rev-vdW-DF2+U predicts that pyrophanite (MnTiO3) (remark: doubtful) has an electron band mass of 3.05 m₀.

DFT (LDA) gives Sc5SbSe4Te5 (space group Cm) (remark: doubtful: the gap is so narrow that the bands may be inverted) an electron band mass of 0.53 m₀.

DFT-PBEsol predicts that LiNbO3-type ZnGeO3 has an electron band mass of 0.22 m₀.

DFT (r2SCAN) predicts that ordered CdS0.1Se0.9 (space group Cm) (strained +4.5% in shear between [010] and [100]) has an electron band mass of 0.10 m₀.